{"formula": "Ni₂Ga₃(0001) surface", "sg": "P3̄m1, no. 164", "case": "thickness t = 9.8 Å", "xc": "DFT-PBE", "nearest-neighbor distance averaged over all atoms [Å]": 2.446, "distance between the top and bottom atomic planes of the slab [Å]": 8.333, "minimum distance between any two atoms [Å]": 2.427}
{"formula": "Ge₃C", "sg": "P3m1, no. 156", "case": "neutral Ge monovacancy (site 6 of 6), 32 atoms per supercell", "xc": "DFT-PBE", "near-Fermi-level density of states (DOS, window half-width ≈ 0.4 eV) [states/eV per atom]": 0.185}
{"formula": "Mg₂ZnO₃", "sg": "P3̄m1, no. 164", "case": "neutral O monovacancy (next to 3 Mg and 3 Zn), 24 atoms per supercell", "xc": "DFT-r2SCAN", "mean outward NN displacement Δr around the defect [Å]": -0.039, "largest atomic shift in the host crystal [Å]": 0.138}
{"formula": "monoclinic CoGe(100) surface", "case": "thickness t = 5.7 Å", "xc": "DFT (LDA)", "work function Φ [eV]": 4.31}
{"formula": "orthorhombic PtSi(100) surface", "case": "thickness t = 5.6 Å", "xc": "PET-OMAD-S (machine-learned potential)", "surface energy [J/m²]": 1.63}
{"formula": "HfZrTi2N4", "sg": "I4/mmm", "xc": "DFT-PBE", "near-Fermi-level density of states (DOS, window half-width ≈ 0.4 eV) [states/eV per atom]": 0.411}
{"formula": "Cd₂SSe(112̄0) surface", "sg": "P3m1, no. 156", "case": "thickness t = 6.4 Å", "xc": "HSE06@PBE", "calculated minimum direct band gap [eV]": 2.629}
{"formula": "ZrTiSi₂", "sg": "P2₁/m, no. 11", "case": "substitutional Ta impurity at the Zr site, dopant: Ta, 25%", "xc": "revPBE", "near-Fermi-level density of states (DOS, window half-width ≈ 0.4 eV) [states/eV per atom]": 0.370}